r2SCAN+rVV10 predicts that C8H5BrN4 (space group P2_1/c) has a bromine 4p occupation number per atom of 5.0 and an occupied Br 4p band center relative to the valence band maximum of -2.33 eV.
r2SCAN+U+rVV10 gives Cu3(SeO3)2Br2 (space group C2/m) an oxygen 2p occupation number per atom of 4.9 and an occupied O 2p band center relative to the valence band maximum of -3.74 eV.
r2SCAN+U predicts that Fe2O(BO3) (space group Pmc2_1) has an iron 3d occupation number per atom of 5.9, an occupied Fe 3d band center relative to the valence band maximum of -5.32 eV, a boron 2p occupation number per atom of 1.0, an occupied B 2p band center relative to the valence band maximum of -6.65 eV, an oxygen 2p occupation number per atom of 5.1 and an occupied O 2p band center relative to the valence band maximum of -4.89 eV.
r²SCAN gives ScPd8Bi2 (space group C2/m) a scandium 3d occupation number per atom of 1.6, a Sc 3d-band center vs. E_F (occupied states) of -2.60 eV, a palladium 4d occupation number per atom of 9.4, a Pd 4d-band center vs. E_F (occupied states) of -2.68 eV, a bismuth 6s occupation number per atom of 1.7 and a Bi 6s-band center vs. E_F (occupied states) of -11.11 eV.
r2SCAN+rVV10 gives NaTlZrBr6 (space group P-31c) a thallium 6s occupation number per atom of 2.0, an occupied Tl 6s band center relative to the valence band maximum of -3.48 eV, a thallium 6p occupation number per atom of 0.8, a zirconium 4d occupation number per atom of 2.5, a bromine 4p occupation number per atom of 5.4 and an occupied Br 4p band center relative to the valence band maximum of -1.97 eV.
r²SCAN predicts that Ba2InPaO6 (space group Fm-3m) has a protactinium 6d occupation number per atom of 1.8, an occupied Pa 6d band center relative to the valence band maximum of -2.88 eV, a protactinium 5f occupation number per atom of 1.6, an occupied Pa 5f band center relative to the valence band maximum of -1.74 eV, an oxygen 2p occupation number per atom of 4.9 and an occupied O 2p band center relative to the valence band maximum of -1.84 eV.
r²SCAN predicts that La3NbO7 (space group C222_1) has a lanthanum 5d occupation number per atom of 1.1, an occupied La 5d band center relative to the valence band maximum of -2.06 eV, a lanthanum 4f occupation number per atom of 0.2, an occupied La 4f band center relative to the valence band maximum of -1.04 eV, a niobium 4d occupation number per atom of 2.5 and an occupied Nb 4d band center relative to the valence band maximum of -3.35 eV.
r²SCAN gives Zn2Ga7Al2 (space group C2/m) an aluminum 3p occupation number per atom of 2.0 and an Al 3p-band center vs. E_F (occupied states) of -4.59 eV.